Relaxed structures from a DFT study of these cases, among others:
- the reaction 1/2 Cl2(g) → Cl(surface) on initially bare Pt(110), after adsorbing 1.1 Cl per nm²
- the reaction Cl(g) → Cl(surface) on initially bare Pt(110), after adsorbing 1.1 Cl per nm²
- the reaction HCl(g) → Cl(surface) + 1/2 H2(g) on initially bare Pt(110), after adsorbing 1.1 Cl per nm²
- the removal of one surface atom as Pt(g) on initially bare Pt(110), after adsorbing 1.1 Cl per nm²
- the removal of one surface atom as Pt(g) on bare Pt(110)
- the reaction 1/2 Cl2(g) → Cl(surface) on initially bare Pt(110), after adsorbing 2.3 Cl per nm²
- the reaction Cl(g) → Cl(surface) on initially bare Pt(110), after adsorbing 2.3 Cl per nm²
- the reaction HCl(g) → Cl(surface) + 1/2 H2(g) on initially bare Pt(110), after adsorbing 2.3 Cl per nm²

They can include metastable forms and reference structures, such as a clean host or a free molecule. Learned potentials proposed many of the starting structures, and made any amorphous part.

The starting surface (Pt64, net moment 19.3 μB), relaxed in r2SCAN+rVV10 with the first 24 atoms held:
64
Lattice="11.1024 0 0 0 7.8506 0 0 0 29" pbc="T T F"
Pt 1.388 1.963 2
Pt 4.163 1.963 2
Pt 6.939 1.963 2
Pt 9.715 1.963 2
Pt 1.388 5.888 2
Pt 4.163 5.888 2
Pt 6.939 5.888 2
Pt 9.715 5.888 2
Pt 0 0 3.388
Pt 2.776 0 3.388
Pt 5.551 0 3.388
Pt 8.327 0 3.388
Pt 0 3.925 3.388
Pt 2.776 3.925 3.388
Pt 5.551 3.925 3.388
Pt 8.327 3.925 3.388
Pt 1.388 1.963 4.776
Pt 4.163 1.963 4.776
Pt 6.939 1.963 4.776
Pt 9.715 1.963 4.776
Pt 1.388 5.888 4.776
Pt 4.163 5.888 4.776
Pt 6.939 5.888 4.776
Pt 9.715 5.888 4.776
Pt 0 0 6.185
Pt 2.776 0 6.185
Pt 5.551 0 6.185
Pt 8.327 0 6.185
Pt 0 3.925 6.185
Pt 2.776 3.925 6.185
Pt 5.551 3.925 6.185
Pt 8.327 3.925 6.185
Pt 1.388 1.963 7.557
Pt 4.163 1.963 7.557
Pt 6.939 1.963 7.557
Pt 9.714 1.963 7.558
Pt 1.388 5.888 7.557
Pt 4.163 5.888 7.557
Pt 6.939 5.888 7.557
Pt 9.714 5.888 7.558
Pt 0 0 8.934
Pt 2.776 0 8.934
Pt 5.551 0 8.934
Pt 8.327 0 8.934
Pt 0 3.925 8.934
Pt 2.775 3.925 8.934
Pt 5.551 3.925 8.934
Pt 8.327 3.925 8.934
Pt 1.388 1.962 10.423
Pt 4.164 1.962 10.423
Pt 6.939 1.963 10.423
Pt 9.715 1.962 10.424
Pt 1.388 5.888 10.423
Pt 4.164 5.888 10.423
Pt 6.939 5.888 10.423
Pt 9.715 5.888 10.424
Pt 0.001 0 11.606
Pt 2.776 0 11.606
Pt 5.552 -0.001 11.606
Pt 8.327 0 11.606
Pt 0.001 3.925 11.606
Pt 2.776 3.925 11.606
Pt 5.551 3.925 11.606
Pt 8.327 3.925 11.606

The surface at one coverage (ClPt64, net moment 15.9 μB), relaxed in r2SCAN+rVV10 with the first 24 atoms held:
65
Lattice="11.1024 0 0 0 7.8506 0 0 0 29" pbc="T T F"
Pt 1.388 1.963 2
Pt 4.163 1.963 2
Pt 6.939 1.963 2
Pt 9.715 1.963 2
Pt 1.388 5.888 2
Pt 4.163 5.888 2
Pt 6.939 5.888 2
Pt 9.715 5.888 2
Pt 0 0 3.388
Pt 2.776 0 3.388
Pt 5.551 0 3.388
Pt 8.327 0 3.388
Pt 0 3.925 3.388
Pt 2.776 3.925 3.388
Pt 5.551 3.925 3.388
Pt 8.327 3.925 3.388
Pt 1.388 1.963 4.776
Pt 4.163 1.963 4.776
Pt 6.939 1.963 4.776
Pt 9.715 1.963 4.776
Pt 1.388 5.888 4.776
Pt 4.163 5.888 4.776
Pt 6.939 5.888 4.776
Pt 9.715 5.888 4.776
Pt -0.001 0.001 6.178
Pt 2.776 0.001 6.178
Pt 5.551 0.001 6.184
Pt 8.327 0.001 6.184
Pt 2.78 3.925 6.181
Pt 5.553 3.925 6.189
Pt 8.325 3.925 6.189
Pt 11.098 3.925 6.181
Pt 1.388 1.984 7.541
Pt 1.388 5.869 7.539
Pt 4.156 1.97 7.56
Pt 6.939 1.964 7.557
Pt 9.722 1.97 7.56
Pt 4.157 5.882 7.558
Pt 6.939 5.888 7.557
Pt 9.721 5.882 7.558
Pt 2.783 0.002 8.915
Pt 5.555 0.001 8.925
Pt 8.322 0.001 8.925
Pt 11.095 0.002 8.915
Pt 5.561 3.926 8.94
Pt 8.317 3.926 8.94
Pt 2.796 3.926 8.984
Pt 11.082 3.926 8.984
Pt 1.388 5.902 10.349
Pt 1.388 1.952 10.353
Pt 4.173 1.969 10.422
Pt 6.939 1.959 10.432
Pt 9.705 1.969 10.422
Pt 4.172 5.883 10.418
Pt 6.939 5.892 10.431
Pt 9.706 5.883 10.418
Pt 5.536 0 11.598
Pt 8.342 0 11.598
Pt 5.552 3.925 11.617
Pt 8.326 3.925 11.617
Pt 0.011 7.849 11.587
Pt 2.765 7.849 11.587
Pt 0.021 3.93 11.656
Pt 2.755 3.93 11.657
Cl 1.388 3.92 13.597

The surface at one coverage (Cl2Pt64, net moment 12.3 μB), relaxed in r2SCAN+rVV10 with the first 24 atoms held:
66
Lattice="11.1024 0 0 0 7.8506 0 0 0 29" pbc="T T F"
Pt 1.388 1.963 2
Pt 4.163 1.963 2
Pt 6.939 1.963 2
Pt 9.715 1.963 2
Pt 1.388 5.888 2
Pt 4.163 5.888 2
Pt 6.939 5.888 2
Pt 9.715 5.888 2
Pt 0 0 3.388
Pt 2.776 0 3.388
Pt 5.551 0 3.388
Pt 8.327 0 3.388
Pt 0 3.925 3.388
Pt 2.776 3.925 3.388
Pt 5.551 3.925 3.388
Pt 8.327 3.925 3.388
Pt 1.388 1.963 4.776
Pt 4.163 1.963 4.776
Pt 6.939 1.963 4.776
Pt 9.715 1.963 4.776
Pt 1.388 5.888 4.776
Pt 4.163 5.888 4.776
Pt 6.939 5.888 4.776
Pt 9.715 5.888 4.776
Pt 0.004 0 6.178
Pt 2.776 0 6.186
Pt 5.551 0 6.186
Pt 8.323 0 6.178
Pt 0.004 3.925 6.178
Pt 2.776 3.925 6.186
Pt 5.551 3.925 6.186
Pt 8.323 3.925 6.178
Pt 9.715 1.961 7.531
Pt 9.715 5.886 7.531
Pt 1.373 1.961 7.56
Pt 4.163 1.961 7.556
Pt 6.954 1.961 7.56
Pt 1.373 5.886 7.56
Pt 4.163 5.886 7.556
Pt 6.954 5.886 7.56
Pt 2.79 3.923 8.926
Pt 5.537 3.923 8.926
Pt 2.79 7.848 8.926
Pt 5.537 7.848 8.926
Pt 0.026 3.923 8.969
Pt 8.301 3.923 8.969
Pt 0.026 7.848 8.969
Pt 8.301 7.848 8.969
Pt 9.715 1.961 10.31
Pt 9.715 5.887 10.31
Pt 1.406 1.961 10.413
Pt 4.163 1.962 10.438
Pt 6.921 1.961 10.413
Pt 1.406 5.886 10.413
Pt 4.163 5.887 10.438
Pt 6.921 5.886 10.413
Pt 2.762 0 11.605
Pt 5.565 0 11.605
Pt 11.082 -0.001 11.645
Pt 2.762 3.925 11.605
Pt 5.565 3.925 11.605
Pt 8.348 3.924 11.645
Pt 11.082 3.925 11.645
Pt 8.348 7.85 11.645
Cl 9.715 3.919 13.575
Cl 9.715 7.844 13.575

The surface at one coverage (Cl4Pt64), relaxed in r2SCAN+rVV10 with the first 24 atoms held:
68
Lattice="11.1024 0 0 0 7.8506 0 0 0 29" pbc="T T F"
Pt 1.388 1.963 2
Pt 4.163 1.963 2
Pt 6.939 1.963 2
Pt 9.715 1.963 2
Pt 1.388 5.888 2
Pt 4.163 5.888 2
Pt 6.939 5.888 2
Pt 9.715 5.888 2
Pt 0 0 3.388
Pt 2.776 0 3.388
Pt 5.551 0 3.388
Pt 8.327 0 3.388
Pt 0 3.925 3.388
Pt 2.776 3.925 3.388
Pt 5.551 3.925 3.388
Pt 8.327 3.925 3.388
Pt 1.388 1.963 4.776
Pt 4.163 1.963 4.776
Pt 6.939 1.963 4.776
Pt 9.715 1.963 4.776
Pt 1.388 5.888 4.776
Pt 4.163 5.888 4.776
Pt 6.939 5.888 4.776
Pt 9.715 5.888 4.776
Pt 0.004 0 6.18
Pt 2.772 0 6.18
Pt 5.555 0 6.18
Pt 8.323 0 6.18
Pt 0.004 3.926 6.18
Pt 2.772 3.926 6.18
Pt 5.555 3.926 6.18
Pt 8.323 3.926 6.18
Pt 4.163 1.963 7.528
Pt 9.715 1.963 7.528
Pt 4.163 5.888 7.528
Pt 9.715 5.888 7.528
Pt 1.388 1.963 7.565
Pt 6.939 1.963 7.565
Pt 1.388 5.888 7.565
Pt 6.939 5.888 7.565
Pt 0.013 0 8.961
Pt 2.762 0 8.961
Pt 5.564 0 8.961
Pt 8.313 0 8.961
Pt 0.013 3.925 8.961
Pt 2.762 3.925 8.961
Pt 5.564 3.925 8.961
Pt 8.313 3.925 8.961
Pt 4.163 1.962 10.314
Pt 9.714 1.962 10.314
Pt 4.163 5.888 10.314
Pt 9.714 5.887 10.314
Pt 1.388 1.962 10.411
Pt 6.939 1.962 10.411
Pt 1.388 5.887 10.411
Pt 6.939 5.887 10.411
Pt 2.792 -0.001 11.64
Pt 5.535 -0.001 11.641
Pt 2.792 3.925 11.64
Pt 5.535 3.925 11.641
Pt 8.343 3.925 11.64
Pt 11.086 3.924 11.641
Pt 8.343 7.85 11.64
Pt 11.086 7.85 11.641
Cl 4.163 0.001 13.572
Cl 9.714 0.005 13.572
Cl 4.163 3.927 13.572
Cl 9.714 3.931 13.572

The surface at one coverage (Cl6Pt64), relaxed in r2SCAN+rVV10 with the first 24 atoms held:
70
Lattice="11.1024 0 0 0 7.8506 0 0 0 29" pbc="T T F"
Pt 1.388 1.963 2
Pt 4.163 1.963 2
Pt 6.939 1.963 2
Pt 9.715 1.963 2
Pt 1.388 5.888 2
Pt 4.163 5.888 2
Pt 6.939 5.888 2
Pt 9.715 5.888 2
Pt 0 0 3.388
Pt 2.776 0 3.388
Pt 5.551 0 3.388
Pt 8.327 0 3.388
Pt 0 3.925 3.388
Pt 2.776 3.925 3.388
Pt 5.551 3.925 3.388
Pt 8.327 3.925 3.388
Pt 1.388 1.963 4.776
Pt 4.163 1.963 4.776
Pt 6.939 1.963 4.776
Pt 9.715 1.963 4.776
Pt 1.388 5.888 4.776
Pt 4.163 5.888 4.776
Pt 6.939 5.888 4.776
Pt 9.715 5.888 4.776
Pt 2.768 0 6.171
Pt 5.561 0 6.186
Pt 8.33 0 6.178
Pt 11.095 0 6.186
Pt 2.768 3.925 6.171
Pt 5.561 3.925 6.186
Pt 8.33 3.925 6.178
Pt 11.095 3.925 6.186
Pt 1.379 1.963 7.55
Pt 4.162 1.963 7.514
Pt 1.379 5.888 7.55
Pt 4.162 5.888 7.515
Pt 6.952 1.963 7.562
Pt 9.719 1.963 7.563
Pt 6.952 5.888 7.562
Pt 9.719 5.888 7.563
Pt 2.757 0.001 8.951
Pt 5.603 0 8.965
Pt 8.353 0.001 8.982
Pt 11.084 0 9.001
Pt 2.757 3.926 8.951
Pt 5.603 3.926 8.965
Pt 8.353 3.926 8.982
Pt 11.084 3.926 9.001
Pt 4.179 1.963 10.264
Pt 4.179 5.888 10.264
Pt 1.386 1.963 10.365
Pt 6.987 1.963 10.394
Pt 9.711 1.963 10.419
Pt 1.386 5.888 10.365
Pt 6.987 5.889 10.394
Pt 9.711 5.889 10.419
Pt 2.826 0.001 11.617
Pt 5.503 0 11.632
Pt 2.826 3.926 11.617
Pt 5.502 3.925 11.632
Pt 0.058 0.001 11.662
Pt 0.058 3.926 11.662
Pt 8.234 0.001 11.849
Pt 8.233 3.926 11.849
Cl 8.249 1.962 13.341
Cl 8.249 5.888 13.341
Cl 4.178 3.91 13.571
Cl 4.179 7.835 13.571
Cl 0.225 0.001 13.891
Cl 0.224 3.925 13.891

The surface at one coverage (Cl8Pt64), relaxed in r2SCAN+rVV10 with the first 24 atoms held:
72
Lattice="11.1024 0 0 0 7.8506 0 0 0 29" pbc="T T F"
Pt 1.388 1.963 2
Pt 4.163 1.963 2
Pt 6.939 1.963 2
Pt 9.715 1.963 2
Pt 1.388 5.888 2
Pt 4.163 5.888 2
Pt 6.939 5.888 2
Pt 9.715 5.888 2
Pt 0 0 3.388
Pt 2.776 0 3.388
Pt 5.551 0 3.388
Pt 8.327 0 3.388
Pt 0 3.925 3.388
Pt 2.776 3.925 3.388
Pt 5.551 3.925 3.388
Pt 8.327 3.925 3.388
Pt 1.388 1.963 4.776
Pt 4.163 1.963 4.776
Pt 6.939 1.963 4.776
Pt 9.715 1.963 4.776
Pt 1.388 5.888 4.776
Pt 4.163 5.888 4.776
Pt 6.939 5.888 4.776
Pt 9.715 5.888 4.776
Pt 0 0 6.188
Pt 2.776 0 6.165
Pt 5.551 0 6.187
Pt 8.327 0 6.165
Pt 0 3.925 6.188
Pt 2.776 3.925 6.165
Pt 5.551 3.925 6.187
Pt 8.327 3.925 6.165
Pt 1.387 1.963 7.547
Pt 4.163 1.963 7.547
Pt 6.938 1.963 7.547
Pt 9.715 1.963 7.547
Pt 1.387 5.888 7.547
Pt 4.163 5.888 7.547
Pt 6.938 5.888 7.547
Pt 9.715 5.888 7.548
Pt -0.001 0 8.997
Pt 2.775 0 8.951
Pt 5.55 0 8.996
Pt 8.326 0 8.951
Pt -0.001 3.925 8.997
Pt 2.775 3.925 8.951
Pt 5.55 3.925 8.996
Pt 8.326 3.925 8.951
Pt 1.4 1.963 10.354
Pt 4.149 1.963 10.355
Pt 6.951 1.963 10.354
Pt 9.7 1.963 10.355
Pt 1.4 5.888 10.354
Pt 4.149 5.888 10.355
Pt 6.951 5.888 10.354
Pt 9.7 5.888 10.355
Pt 0.001 0 11.664
Pt 5.552 -0.001 11.664
Pt 0 3.925 11.664
Pt 5.551 3.925 11.664
Pt 2.776 0 11.78
Pt 8.329 0 11.78
Pt 2.776 3.925 11.78
Pt 8.328 3.925 11.779
Cl 2.775 1.961 13.255
Cl 8.327 1.961 13.255
Cl 2.776 5.887 13.255
Cl 8.328 5.886 13.255
Cl 0.001 0 13.902
Cl 5.552 0 13.902
Cl 0.001 3.925 13.902
Cl 5.552 3.925 13.902

The surface at one coverage (Cl12Pt64), relaxed in r2SCAN+rVV10 with the first 24 atoms held:
76
Lattice="11.1024 0 0 0 7.8506 0 0 0 29" pbc="T T F"
Pt 1.388 1.963 2
Pt 4.163 1.963 2
Pt 6.939 1.963 2
Pt 9.715 1.963 2
Pt 1.388 5.888 2
Pt 4.163 5.888 2
Pt 6.939 5.888 2
Pt 9.715 5.888 2
Pt 0 0 3.388
Pt 2.776 0 3.388
Pt 5.551 0 3.388
Pt 8.327 0 3.388
Pt 0 3.925 3.388
Pt 2.776 3.925 3.388
Pt 5.551 3.925 3.388
Pt 8.327 3.925 3.388
Pt 1.388 1.963 4.776
Pt 4.163 1.963 4.776
Pt 6.939 1.963 4.776
Pt 9.715 1.963 4.776
Pt 1.388 5.888 4.776
Pt 4.163 5.888 4.776
Pt 6.939 5.888 4.776
Pt 9.715 5.888 4.776
Pt 2.784 -0.001 6.18
Pt 5.554 0.028 6.182
Pt 8.317 0.002 6.2
Pt 2.78 3.92 6.182
Pt 5.561 3.907 6.163
Pt 8.323 3.936 6.176
Pt 11.088 3.932 6.17
Pt 11.088 7.832 6.182
Pt 1.378 1.963 7.51
Pt 9.706 1.965 7.532
Pt 1.373 5.864 7.539
Pt 4.18 5.862 7.522
Pt 4.159 1.995 7.592
Pt 6.936 2.003 7.604
Pt 6.931 5.893 7.55
Pt 9.684 5.882 7.607
Pt 5.514 0.029 8.932
Pt 2.746 7.816 8.91
Pt 8.316 0.058 8.99
Pt 5.562 3.937 9.03
Pt 8.326 3.94 9.032
Pt 11.074 3.928 8.957
Pt 2.76 3.958 8.982
Pt 0.002 7.798 8.956
Pt 1.425 1.965 10.26
Pt 9.726 1.963 10.309
Pt 4.208 5.845 10.313
Pt 6.917 5.887 10.302
Pt 4.208 2.001 10.387
Pt 6.954 2.074 10.406
Pt 1.332 5.854 10.422
Pt 9.646 5.871 10.426
Pt 2.805 7.819 11.529
Pt 8.309 0.064 11.62
Pt 2.845 3.991 11.604
Pt 5.578 7.817 11.645
Pt 0.075 0.058 11.733
Pt 0.104 3.698 11.709
Cl 6.612 3.257 12.412
Cl 9.288 4.85 12.511
Pt 4.746 2.057 13.062
Cl 0.019 2.047 13.294
Cl 5.621 6.408 13.486
Cl 3.017 0.685 13.731
Cl 0.483 6.705 13.662
Cl 3.332 4.039 13.833
Cl 8.476 0.388 13.916
Cl 5.71 1.682 15.201
Pt 6.754 7.381 15.314
Cl 7.835 5.377 15.515
Cl 5.083 6.63 16.674
Cl 7.899 0.391 17.088

The surface at one coverage (Cl16Pt64), relaxed in r2SCAN+rVV10 with the first 24 atoms held:
80
Lattice="11.1024 0 0 0 7.8506 0 0 0 29" pbc="T T F"
Pt 1.388 1.963 2
Pt 4.163 1.963 2
Pt 6.939 1.963 2
Pt 9.715 1.963 2
Pt 1.388 5.888 2
Pt 4.163 5.888 2
Pt 6.939 5.888 2
Pt 9.715 5.888 2
Pt 0 0 3.388
Pt 2.776 0 3.388
Pt 5.551 0 3.388
Pt 8.327 0 3.388
Pt 0 3.925 3.388
Pt 2.776 3.925 3.388
Pt 5.551 3.925 3.388
Pt 8.327 3.925 3.388
Pt 1.388 1.963 4.776
Pt 4.163 1.963 4.776
Pt 6.939 1.963 4.776
Pt 9.715 1.963 4.776
Pt 1.388 5.888 4.776
Pt 4.163 5.888 4.776
Pt 6.939 5.888 4.776
Pt 9.715 5.888 4.776
Pt 0.004 0.014 6.165
Pt 8.329 0.008 6.187
Pt 0.005 3.913 6.162
Pt 2.778 3.933 6.187
Pt 5.555 3.939 6.165
Pt 8.312 3.92 6.182
Pt 2.761 7.845 6.182
Pt 5.556 7.838 6.162
Pt 4.165 1.947 7.516
Pt 9.717 5.872 7.516
Pt 6.945 1.938 7.594
Pt 1.419 1.981 7.612
Pt 9.702 1.98 7.574
Pt 1.394 5.864 7.594
Pt 4.151 5.905 7.574
Pt 6.97 5.906 7.612
Pt 0.02 0.026 8.847
Pt 5.571 3.951 8.847
Pt 8.322 0.01 9.038
Pt 0.019 3.879 8.993
Pt 2.77 3.936 9.038
Pt 8.354 3.894 9.022
Pt 2.803 7.819 9.022
Pt 5.57 7.805 8.993
Pt 4.19 1.936 10.201
Pt 9.741 5.861 10.201
Pt 1.491 1.931 10.346
Pt 9.677 2.002 10.328
Pt 4.126 5.927 10.328
Pt 7.042 5.856 10.346
Pt 6.911 1.918 10.354
Pt 1.36 5.843 10.353
Pt 5.428 3.921 11.401
Pt 10.979 7.847 11.401
Cl 9.511 2.913 12.476
Cl 3.959 6.839 12.477
Cl 6.621 0.961 12.556
Cl 1.07 4.887 12.556
Pt 4.316 1.24 12.822
Cl 2.023 1.64 12.754
Pt 9.868 5.166 12.822
Cl 7.575 5.565 12.754
Cl 4.69 3.425 13.566
Cl 10.241 7.35 13.566
Cl 10.72 2.242 15.504
Cl 5.169 6.168 15.504
Pt 4.609 0.495 16.04
Pt 10.161 4.42 16.04
Cl 2.314 0.182 16.078
Cl 6.91 0.778 16.103
Pt 1.835 2.442 16.112
Cl 7.866 4.107 16.078
Cl 1.359 4.704 16.103
Pt 7.386 6.368 16.112
Cl 4.044 2.622 16.774
Cl 9.596 6.547 16.774
